Simulation summary

r²SCAN+rVV10 gives Pt4 on S-deficient monolayer MoS<sub>2</sub> (freestanding, one S vacancy per 16 top S sites) (unreacted with the surface) (remark: this method missed its lab check; the flat form isn't level) an energy of the heaped or upright form less the flat-lying form of -1.05 eV.
r²SCAN+rVV10 predicts that Nb cluster with 6 atoms on Ru(0001) (unreacted with the surface) (remark: this method missed its lab check; a larger cell may hold a lower, longer shape) has an energy of the heaped or upright form less the flat-lying form of 1.66 eV.
RPBE predicts that a 2-atom Al cluster on TiN(111) terminated by a complete O layer at the positions of the next N layer (unreacted with the surface) (remark: the same calculation in r2SCAN+rVV10 missed its lab check; an idealized termination) has an energy of the heaped or upright form less the flat-lying form of 0.71 eV.
PBEsol predicts that a 6-atom Pd cluster on bare GaN(10-10) (unreacted with the surface) (remark: the same calculation in r2SCAN+rVV10 missed its lab check; a larger cell may hold a lower, longer shape) has an energy of the heaped or upright form less the flat-lying form of 0.07 eV.
r²SCAN+rVV10 predicts that Ta_3 cluster supported on a WSe<sub>2</sub> monolayer (unreacted with the surface) (remark: this method missed its lab check) has an energy of the heaped or upright form less the flat-lying form of 0.82 eV.
PBEsol gives 3-atom W cluster supported on α-cristobalite SiO<sub>2</sub>(101) with a single-silanol density of 4.9 nm⁻² (unreacted with the surface) (remark: the same calculation in r2SCAN+rVV10 missed its lab check; may include a change of the surface itself; rests on an intact structure that is metastable against reacting with the surface; the flat form isn't level) an energy of the heaped or upright form less the flat-lying form of -0.44 eV.
r²SCAN+rVV10 gives an adsorbed gold cluster of 6 atoms on clean distorted cubic TaN(100) (unreacted with the surface) (remark: this method missed its lab check; the thin slab's layers came apart, and that gain counts as binding; the slab's magnetism may be an artefact; a soft, vacancy-free slab, unlike the real crystal) an energy of the heaped or upright form less the flat-lying form of 0.50 eV.
r²SCAN+rVV10 predicts that Ru_2 on clean TaC(100) (unreacted with the surface) (remark: this method missed its lab check) has an energy of the heaped or upright form less the flat-lying form of 3.44 eV.
HSE06+D3(BJ)//r²SCAN+rVV10 gives Ru_4 on clean AlN(10-10) (unreacted with the surface) (remark: the same calculation in r2SCAN+rVV10 missed its lab check; a larger cell may hold a lower, longer shape; the program warned about an electronic state; its magnetic state differs between methods) an energy of the heaped or upright form less the flat-lying form of 0.04 eV.
PBEsol gives Ir_4 cluster on the clean α-Al<sub>2</sub>O<sub>3</sub>(0001) surface (unreacted with the surface) (remark: the same calculation in r2SCAN+rVV10 missed its lab check; the flat form isn't level) an energy of the heaped or upright form less the flat-lying form of 0.30 eV.
PBEsol gives a cluster of 6 Cu atoms on Si(100)-(2×1) whose dimers each bear one NH<sub>2</sub> group and one H atom, with the NH<sub>2</sub> groups confined to one side of the row (unreacted with the surface) (remark: the same calculation in r2SCAN+rVV10 missed its lab check; an atom lies within the surface; a larger cell may hold a lower, longer shape; rests on an intact structure that is metastable against reacting with the surface; the flat form isn't level) an energy of the heaped or upright form less the flat-lying form of -0.26 eV.
r²SCAN+rVV10 gives a 4-atom Sn cluster on graphene (unreacted with the surface) (remark: this method missed its lab check; the heaped form may be barely stable, or a saddle) an energy of the heaped or upright form less the flat-lying form of 0.34 eV.
r²SCAN+rVV10 gives Ti_4 on clean MgO(100) (unreacted with the surface) (remark: this method missed its lab check) an energy of the heaped or upright form less the flat-lying form of 0.75 eV.
PBEsol predicts that Pt cluster with 6 atoms on Ag(111) (unreacted with the surface) (remark: the same calculation in r2SCAN+rVV10 missed its lab check) has an energy of the heaped or upright form less the flat-lying form of 1.15 eV.
r²SCAN+rVV10 predicts that Ru_3 on 2D hexagonal BN (monolayer) (unreacted with the surface) (remark: this method missed its lab check) has an energy of the heaped or upright form less the flat-lying form of -0.44 eV.
r²SCAN+rVV10 gives Co_4 on clean NiAl(110) (unreacted with the surface) (remark: this method missed its lab check) an energy of the heaped or upright form less the flat-lying form of 0.82 eV.
r²SCAN+rVV10 predicts that Ir_6 on clean β-Mo<sub>2</sub>N(001) (unreacted with the surface) (remark: this method missed its lab check; rests on an intact structure that is metastable against reacting with the surface; the slab's magnetism may be an artefact; the flat form isn't level) has an energy of the heaped or upright form less the flat-lying form of 0.32 eV.
PBEsol predicts that Ti_4 on ML 1T-HfS<sub>2</sub> (unreacted with the surface) (remark: the same calculation in r2SCAN+rVV10 missed its lab check) has an energy of the heaped or upright form less the flat-lying form of 0.23 eV.